First-principles data

| Crystal | Case | Functional | Remark | Electric quadrupole coupling constant C_Q of the O-17 nucleus [MHz] |
|---|---|---|---|---|
| amorphous indium gallium oxide with an atomic In:Ga ratio of 3:1 | O atom (bonded to 4 In; 3.65 Å from the defect) at an O vacancy (charge +2; the missing O was bonded to 3 In and 1 Ga; nearest metals Ga at 1.9 Å, In at 2.3 Å, In at 2.5 Å, In at 2.5 Å and In at 3.4 Å) | LAK on r2SCAN geometries | such values missed their lab check; a learned potential made the glass; includes a lasting rearrangement of the glass | 1.51 |